hexagonal titanium (Ti) (space group P6_3/mmc, #194), interstitial sulfur at the prism-plane ⟨a⟩-type edge dislocation, b = 1/3⟨11-20⟩, line direction [0001], slip plane (1-100), one defect per 9.2 Å of dislocation line / PBEsol / distance between S and its closest neighboring atom in the bulk: 2.28 angstrom / Löwdin atomic charge on S (bulk): -0.06 e
cubic iridium (Ir) (space group Fm-3m, #225), sulfur interstitial at the 60-degree dislocation with a 1/2⟨110⟩ Burgers vector, b = 1/2⟨110⟩, ξ ∥ ⟨110⟩, (111) glide plane, defect repeated periodically every 8.1 Å along the line / PBEsol / distance between S and its closest neighboring atom in the bulk: 2.15 angstrom / Löwdin atomic charge on S (bulk): 0.48 e